{"compound": "LaPt3", "space_group": "Pm-3m, #221", "method": "r2SCAN meta-GGA", "D_calc [g/cc]": 16.07, "formation energy ΔEcp relative to the most competing phases [meV/atom]": 141, "cohesive energy [eV/atom]": 6.13, "total DOS at the Fermi energy [per eV per atom]": 0.58}
{"compound": "Mo2Ni3P", "space_group": "P63/mmc, #194", "method": "r2SCAN meta-GGA", "D_calc [g/cc]": 9.34, "formation energy ΔEcp relative to the most competing phases [meV/atom]": -9, "cohesive energy [eV/atom]": 5.09, "total DOS at the Fermi energy [per eV per atom]": 0.49, "measured": "density 9.15 g/cm³ (MgZn2 type, X-ray density, X-ray diffraction)"}
{"compound": "Pb3Cd4Te5F4", "space_group": "P-4m2, #115", "method": "r2SCAN+rVV10", "D_calc [g/cc]": 6.88, "formation energy ΔEcp relative to the most competing phases [meV/atom]": 51, "cohesive energy [eV/atom]": 3.14}
{"compound": "Rh3InSn", "space_group": "R-3m", "method": "r2SCAN meta-GGA", "D_calc [g/cc]": 10.15, "formation energy ΔEcp relative to the most competing phases [meV/atom]": 109, "cohesive energy [eV/atom]": 4.72, "total DOS at the Fermi energy [per eV per atom]": 0.78}